{"formula": "a Si dangling bond (backed by two O and one Si) with added H near the interface of SiO2 on Si(110)", "case": "1.4 Å into the amorphous SiO2 from interface 1", "xc": "HSE", "remark": "one site in one model; a lower structure may be missing; this method missed its lab check", "passivation reaction energy (negative if exothermic) exchanging atoms with H2 molecules (Fermi level at mid-gap of Si) [eV]": -1.49}
{"formula": "Sn on Ga's site with added H near the interface of amorphous SiO2 on amorphous InGaZnO4", "case": "6.3 Å into the amorphous InGaZnO4 from interface 1", "xc": "HSE", "remark": "one site in one model; an unsure charge correction; not checked against measurements", "passivation reaction energy (negative if exothermic) exchanging atoms with H2 molecules (Fermi level at mid-gap of amorphous InGaZnO4) [eV]": -1.81}
{"formula": "substitutional aluminum (Al_Ga) with additional hydrogen near the a-Al2O3/a-InGaZnO4 heterointerface", "case": "6.3 Å into the amorphous InGaZnO4 from interface 1", "xc": "HISS", "remark": "one site in one model; includes a wider rearrangement of the stack; not checked against measurements", "passivation reaction energy (negative if exothermic) exchanging atoms with H2 molecules (Fermi level at mid-gap of amorphous InGaZnO4) [eV]": -2.34}